r2SCAN gives HfPSe (space group Pnma) a density of 6.34 g/cm³, a cohesive energy of 4.99 eV/atom and a states at Fermi level of 0.333 per eV per atom.
VASP (RPBE) gives the Rh<sub>3</sub>Cu layer on the (111) face of rhodium held at 170 °C a d-band centre of -1.62 eV, a lowest exchange energy with the second layer of -0.03 eV, a C-O stretch of atop CO of 2029 cm⁻¹, a desorption temperature of 500 K and a CO coverage of 0.50 ML.
r2SCAN+rVV10 predicts that BaCa<sub>2</sub>Pt<sub>3</sub> (space group Cmcm) has a volume of 24.6 Å³/atom.
PBEsol predicts that ⅔ CN + ⅓ CF3 on Si(111) at −3% strain has a grafting energy of 0.406 eV per site.
Our DFT code (PBEsol) predicts that ZrO2: monoclinic ZrO2 with 2 O, 1 Si and 1 H added, and 1 Zr removed, in charge state −1, structure 802f3d has an energy from the start of -0.90 eV.
r2SCAN gives SrLuPt<sub>2</sub> (space group Pm-3m) an energy of formation of -1.07 eV/atom.
r2SCAN+U, harmonic predicts that cubic BaFeO<sub>3</sub> has a lowest optical phonon at Γ (negative if imaginary) by r2SCAN+U of 167 cm⁻¹, a highest phonon at Γ without the LO shift by r2SCAN+U of 446 cm⁻¹, a lowest phonon among the waves that double the cell (negative if imaginary) by r2SCAN+U of -49 cm⁻¹, a most imaginary phonon (negative, or 0 if there is none) by r2SCAN+U of -49 cm⁻¹ and a top of the phonon spectrum by r2SCAN+U of 464 cm⁻¹.
r2SCAN gives ordered Zr<sub>0.5</sub>Ti<sub>0.5</sub>O<sub>2</sub> (space group I-4m2) a net moment of 0.00 μB/atom.